Calculated properties

At the r2SCAN meta-GGA level, Ti6CoP2 [P-62m] shows a net moment of 0.00 μB per atom.

According to HSE06 hybrid DFT, YNi4Au3O12 [Im-3] has a calculated gap of one spin of 3.49 eV.

At the r2SCAN+rVV10 level, orthorhombic SrYAuTe₂S [No. 63] shows a distance to the next valence band of 0.09 eV.

At the r2SCAN+rVV10 level, cubic Sn₃Bi [No. 225] shows a calculated band gap of 0.00 eV.

According to r2SCAN meta-GGA, tetragonal V₄Mo₃Ir [No. 123] has a states at the Fermi level of 0.56 per eV per atom.

According to r2SCAN meta-GGA, cubic Y₄Ru₇Ge₆ [No. 229] has an interband ε2 (0.5 eV) of 47, an interband ε2 (0.75 eV) of 38, an interband ε2 (1 eV) of 29, an interband ε2 (1.25 eV) of 30, an interband ε2 (1.5 eV) of 23 and an interband ε2 (2 eV) of 27.

At the r2SCAN meta-GGA level, HfCuZn2 [F-43m] shows a reflectance (450 nm) of 40 %, a reflectance (550 nm) of 48 %, a reflectance (633 nm) of 56 % and a reflectance (650 nm) of 56 %.

According to r2SCAN + spin-orbit coupling, monoclinic BiMgS₂Br [No. 12] has a valence spin splitting of 0.00 meV, a valence spin splitting coefficient α of 0.00 eV Å, a conduction spin splitting of 0.00 meV and a conduction spin splitting coefficient α of 0.00 eV Å.

According to r2SCAN shifted to the HSE06 gap, rhombohedral Cu₃(PO₄)₂ [No. 146] has a refractive index at 589 nm (across c) of 1.90 and a refractive index at 589 nm (along c) of 1.95.

According to r2SCAN+rVV10, monoclinic Ni₅PdSe₁₂ [No. 12] has a states at the Fermi level per eV per atom of its element (Ni 3d) of 0.47, a states at the Fermi level per eV per atom of its element (Pd 4d) of 0.28 and a states at the Fermi level per eV per atom of its element (Se 4p) of 0.35.

According to r2SCAN meta-GGA, tetragonal Sc₄MoAl₃ [No. 139] has a bulk modulus of 92 GPa.

According to r2SCAN+rVV10, orthorhombic Na₃TlAs₂ [No. 72] has a volume of 28.2 Å³ per atom.

At the r2SCAN+U level, PbCrF4 [I4/mcm] shows a hole mass (in the ab plane) of 18 m_e and a hole mass (along c) of 19 m_e.

At the r2SCAN meta-GGA level, orthorhombic ordered Cs₀.₅K₀.₅Au [No. 38] shows a r2SCAN gap without the coupling of 0.32 eV.

According to r2SCAN meta-GGA, rhombohedral Sc₈CN₃S₄ [No. 166] has a mean Bader charge (Sc) of 1.74 e, a mean Bader charge (C) of -2.24 e, a mean Bader charge (N) of -1.98 e and a mean Bader charge (S) of -1.44 e.

According to r2SCAN meta-GGA, orthorhombic U₃Ni₄P₄ [No. 71] has a band centre from the Fermi level (filled shells, P 3p) of -4.60 eV.